Computed values

cubic ScAl (Pm-3m), vacancy-mediated migration of Zr, substitutional on the Sc site, paired with a Sc vacancy, chemical potentials limited by the elemental phases or spontaneous vacancy formation, competing compounds neglected by r2SCAN (remark: this method missed its lab check; the whole cell distorts, so it may depend on the cell's size; diffusion in real samples may be far faster) => E_a for diffusion, equilibrium c_v, Sc-rich 2.74 eV, E_a for diffusion, equilibrium c_v, Al-rich 1.76 eV
tetragonal Ti2CN (I4_1/amd), vacancy-mediated migration of Be, ordered-alloy cell, substitutional defect at Ti as a complex with a Ti monovacancy by RPBE on r2SCAN geometries (remark: the same calculation in r2SCAN missed its lab check; diffusion in real samples may be far faster) => diffusion activation energy at the equilibrium vacancy concentration, bulk Ti reference 8.35 eV
orthorhombic iridium monosilicide (IrSi) (Pnma), vacancy-mediated migration of Pt, substitutional on the Ir site, paired with an Ir vacancy, b < a < c setting, chemical potentials limited by the elemental phases or spontaneous vacancy formation, competing compounds neglected by r2SCAN (remark: this method missed its lab check; an upper bound; diffusion in real samples may be far faster) => E_a for diffusion, equilibrium c_v, Ir-rich 4.88 eV, E_a for diffusion, equilibrium c_v, Si-rich 3.42 eV
orthorhombic titanium disilicide (TiSi2) (Cmcm), vacancy-mediated migration of Re, Ti-site substitution plus Ti vacancy, a < c < b cell convention, element-rich limits at the elemental phases or spontaneous vacancy onset, ignoring other compounds by RPBE on r2SCAN geometries (remark: the same calculation in r2SCAN missed its lab check; an upper bound; diffusion in real samples may be far faster) => E_a for diffusion, equilibrium c_v, Ti-rich 6.53 eV, E_a for diffusion, equilibrium c_v, Si-rich 5.15 eV
cubic aluminum (Al) (Fm-3m), vacancy-mediated migration of Ti, on the Al sublattice, in a pair with one Al vacancy by RPBE on r2SCAN geometries (remark: the same calculation in r2SCAN missed its lab check on differences between solutes) => diffusion activation energy at the equilibrium vacancy concentration 1.93 eV, activation energy for diffusion with a frozen-in vacancy concentration 1.38 eV
cubic molybdenum (Mo) (Im-3m), vacancy-mediated migration of Os, on the Mo sublattice, in a pair with one Mo vacancy by optB86b-vdW on r2SCAN geometries (remark: the same calculation in r2SCAN missed its lab check on differences between solutes) => diffusion activation energy at the equilibrium vacancy concentration 3.70 eV, activation energy for diffusion with a frozen-in vacancy concentration 0.80 eV
Ni2Al3 (P-3m1), Li migration by the vacancy mechanism, on Ni's site, paired with a vacancy of Ni, rich limits set by the pure elements or spontaneous vacancies, ignoring other compounds by r2SCAN (remark: this method missed its lab check; the whole cell distorts, so it may depend on the cell's size; diffusion in real samples may be far faster) => E_a for diffusion, equilibrium c_v, Ni-rich 4.71 eV, E_a for diffusion, equilibrium c_v, Al-rich 3.11 eV
AuAl2 (Fm-3m), Y migration by the vacancy mechanism, on Al's site, paired with a vacancy of Al, rich limits set by the pure elements or spontaneous vacancies, ignoring other compounds by optB86b-vdW on r2SCAN geometries (remark: the same calculation in r2SCAN missed its lab check; may not be converged with the cell's size; diffusion in real samples may be far faster) => E_a for diffusion, equilibrium c_v, Au-rich 1.48 eV, E_a for diffusion, equilibrium c_v, Al-rich 2.14 eV
cubic nickel monoaluminide (NiAl) (Pm-3m), vacancy-mediated migration of K, substitutional on the Al site, paired with an Al vacancy, chemical potentials limited by the elemental phases or spontaneous vacancy formation, competing compounds neglected by optB86b-vdW on r2SCAN geometries (remark: the same calculation in r2SCAN missed its lab check; diffusion in real samples may be far faster) => E_a for diffusion, equilibrium c_v, Ni-rich 2.20 eV, E_a for diffusion, equilibrium c_v, Al-rich 3.27 eV
cubic OsAl (Pm-3m), vacancy-mediated migration of Co, substitutional on the Os site, paired with an Os vacancy, chemical potentials limited by the elemental phases or spontaneous vacancy formation, competing compounds neglected by PBEsol on r2SCAN geometries (remark: the same calculation in r2SCAN missed its lab check; an upper bound; diffusion in real samples may be far faster) => E_a for diffusion, equilibrium c_v, Os-rich 4.27 eV, E_a for diffusion, equilibrium c_v, Al-rich 3.56 eV
Ti5Si3 (P63/mcm), Cd migration by the vacancy mechanism, on Ti's site, paired with a vacancy of Ti, rich limits set by the pure elements or spontaneous vacancies, ignoring other compounds by optB86b-vdW on r2SCAN geometries (remark: the same calculation in r2SCAN missed its lab check; an upper bound; diffusion in real samples may be far faster) => E_a for diffusion, equilibrium c_v, Ti-rich 5.25 eV, E_a for diffusion, equilibrium c_v, Si-rich 4.01 eV
hexagonal palladium silicide (Pd2Si) (P-62m), vacancy-mediated migration of Sc, substitutional on the Pd site, paired with a Pd vacancy, chemical potentials limited by the elemental phases or spontaneous vacancy formation, competing compounds neglected by PBEsol on r2SCAN geometries (remark: the same calculation in r2SCAN missed its lab check; diffusion in real samples may be far faster) => E_a for diffusion, equilibrium c_v, Pd-rich 2.97 eV, E_a for diffusion, equilibrium c_v, Si-rich 1.82 eV